1. CuLa<sub>2</sub>N<sub>2</sub> (I4/mmm): DFT-PBEsol D(E) averaged from about 0.2 eV below to about 0.2 eV above E<sub>F</sub> 0.322 states/eV per atom, Voigt–Reuss–Hill shear modulus 61.38 GPa, Young's modulus E in the Hill approximation 156.0 GPa, C<sub>11</sub> 190.2 GPa, C<sub>12</sub> 89.40 GPa, C<sub>13</sub> 53.97 GPa
2. Sr<sub>3</sub>SeTe<sub>2</sub> (P-3m1): DFT-PBEsol conduction-band effective mass 0.34 mₑ
3. Hf<sub>3</sub>NbN<sub>4</sub> (Pmmm): r2SCAN+rVV10 V/N 11.3 Å³ per atom
4. ordered In<sub>0.75</sub>Ga<sub>0.25</sub>Se<sub>0.75</sub>S<sub>0.25</sub> (Cm), +1% uniaxial strain along [001]: SevenNet-0+D3(BJ) (machine-learned potential) lowest zone-centre optic mode frequency (negative when imaginary) 31.17 1/cm